crystal  space group  case  measured  functional  remark  result
ordered Sn₀.₅Ge₀.₅S₂  P4̄2c  on the lattice of SnGeSe4  -  TASK  -  average electron effective mass 0.42 mₑ
TaFe₄Zn  F4̄3m  -  -  PBEsol+SOC  -  DOS within ~0.2 eV of EF 0.720 states/eV per atom; maximum local spin moment 1.657 μB; max. abs. orbital moment on a single atom 0.055 μB
Nb₄W₂Mo₃  P3̄m1  +1% biaxial strain in the (0001) plane, other dimensions held  -  PET-OMat-S (machine-learned potential)  -  E_strain 4.977 meV/atom; avg. in-plane stress (+ = tension) 4.615 GPa
MgIrAgIn  P4̄2m  -  -  MS-PBEl  -  DOS within ~0.4 eV of EF 0.349 states/eV per atom
Fe₂ZrGe₂  I4/mmm  -  -  LDA  -  magnetization M 0.44 μ_B/atom
CdZnPbSe₄  I4̄  -  -  TASK  -  calculated lowest direct band-gap energy E_dir 1.037 eV
Na₃FeO₄ (sodium ferrate(V))  I4/mmm  -  -  MACE-MPA-0 (machine-learned potential)  not the ground state  second-order elastic constant C11 110.1 GPa; second-order elastic constant C12 44.11 GPa; second-order elastic constant C13 1.91 GPa; second-order elastic constant C33 41.60 GPa; second-order elastic constant C44 -6.59 GPa
CAl₄I₆O  R3m  -  -  r²SCAN+D3(BJ)  -  E_f -0.58 eV/atom
Sr2Ta3O8  C2/m  -  -  r2SCAN  -  E_f -2.96 eV/atom
Cu₂ZnGeSe₄ (CZGeSe)  Pmn2₁  -  Cu2ZnGeSe4 (phase not stated): band gap 1.57 eV (300 K, direct, average or recommended value)  HSE06  -  calculated band gap 0.98 eV
Tl₂BaPtO₄  I4̄m2  -  -  PBEsol  -  mean atomic volume 17.2 Å3/atom
La₃B₂C₂N₂  C2/m  -  -  r2SCAN  -  E_f -0.98 eV/atom
ramsdellite TiO2  Pnma  -1.2% uniaxial strain along [001]  unstrained TiO2 (phase not stated): band gap 3.0 eV (298 K)  HSE06  -  calculated band gap 4.14 eV
Mg₄WTe₃O₁₆  C2  -3% biaxial strain in the (001) plane  -  HSE06  -  calculated lowest direct band-gap energy E_dir 4.343 eV; E_strain 18.96 meV/atom; avg. in-plane stress (+ = tension) -9.462 GPa
Hf4ZrTiN4O6  Cm  at 6 GPa  -  PBEsol  -  median optical transition energy E_med 6.619 eV
TaW₄Cr₄  I4/mmm  at 12 GPa  -  vdW-DF-cx  -  DOS within ~0.2 eV of EF 0.548 states/eV per atom